Q: What does DFT-r2SCAN give for β-Ga2O3:Ta (C2/m) with [Ta] = 3.2×10²¹ cm⁻³ (8.33% of the Ga sites) (neutral dopant in a periodic supercell, site coordinated by 6 O, undoped r2SCAN lattice parameters, without SOC) (remark: not checked against measurements; dopant states pin the Fermi level, so the carrier count is an estimate)?
A: The mean energy of the second-lowest majority-spin Ta d level in the conduction band (above the valence band edge) is 4.86 eV, the bottom of the second-lowest majority-spin Ta d level in the conduction band (above the valence band edge) is 4.46 eV, the top of the second-lowest majority-spin Ta d level in the conduction band (above the valence band edge) is 5.14 eV, the filling of the second-lowest majority-spin Ta d level in the conduction band is 17 % and the share on Ta of the second-lowest majority-spin Ta d level in the conduction band is 70 %.

Task: estimate the TASK on r2SCAN geometries result for crystalline InGaZnO4 (R3m) at a substitutional Ta doping level of 3.1×10²¹/cm³ (In-site fraction 25%) (crystalline, Ga and Zn in distinct layers, ordered neutral dopants, lattice constants fixed at pristine r2SCAN values, SOC neglected) (remark: not checked against measurements; dopant states pin the Fermi level, so the carrier count is an estimate).
Answer: mean energy of the second-lowest majority-spin Ta d level in the conduction band (above the valence band edge) 4.47 eV, bottom of the second-lowest majority-spin Ta d level in the conduction band (above the valence band edge) 4.07 eV, top of the second-lowest majority-spin Ta d level in the conduction band (above the valence band edge) 4.87 eV, filling of the second-lowest majority-spin Ta d level in the conduction band 12 % and share on Ta of the second-lowest majority-spin Ta d level in the conduction band 65 %

Task: estimate the DFT-r2SCAN result for monoclinic Ga2O3 (β phase, C2/m) with a substitutional Ta density of 9.5×10²⁰/cm³ (2.5% of the Ga lattice sites) (neutral dopant in a periodic supercell, site coordinated by 6 O, undoped r2SCAN lattice parameters, without SOC) (remark: not checked against measurements).
Answer: mean energy of the second-lowest majority-spin Ta d level in the conduction band (above the valence band edge) 4.68 eV, bottom of the second-lowest majority-spin Ta d level in the conduction band (above the valence band edge) 4.56 eV, top of the second-lowest majority-spin Ta d level in the conduction band (above the valence band edge) 4.93 eV, filling of the second-lowest majority-spin Ta d level in the conduction band 0.0 % and share on Ta of the second-lowest majority-spin Ta d level in the conduction band 69 %

Task: estimate the LAK on r2SCAN geometries result for β-Ga2O3:Ta (C2/m) with [Ta] = 1.6×10²¹ cm⁻³ (4.17% of the Ga sites) (neutral dopant in a periodic supercell, site coordinated by 6 O, undoped r2SCAN lattice parameters, without SOC) (remark: not checked against measurements).
Answer: mean energy of the second-lowest majority-spin Ta d level in the conduction band (above the valence band edge) 5.00 eV, bottom of the second-lowest majority-spin Ta d level in the conduction band (above the valence band edge) 4.86 eV, top of the second-lowest majority-spin Ta d level in the conduction band (above the valence band edge) 5.25 eV, filling of the second-lowest majority-spin Ta d level in the conduction band 0.0 % and share on Ta of the second-lowest majority-spin Ta d level in the conduction band 72 %